Calculated properties

According to PBEsol, the 16-formula-unit cell of α-PbO₂-phase TiO₂ containing 3 Sb and 1 Li in place of Ti atoms (minimum-energy configuration among those examined, at zero applied stress) (remark: the same calculation in r2SCAN+rVV10 missed its lab check; the rutile cell can't hold a distortion that may lower it; these methods wrongly put other TiO2 phases below rutile; the α-PbO2-type cell's phonons weren't tested) has an E_rel (rutile reference) of 5.1 meV per formula unit. According to r2SCAN+rVV10, an anatase TiO₂ supercell of 12 formula units containing 3 substitutional B (Ti site) and 1 interstitial B (minimum-energy configuration among those examined, at zero applied stress) (remark: this method missed its lab check; the rutile cell is partly reconstructed; the rutile cell can't hold a distortion that may lower it; these methods wrongly put other TiO2 phases below rutile) has an E_rel (rutile reference) of 58.1 meV per formula unit.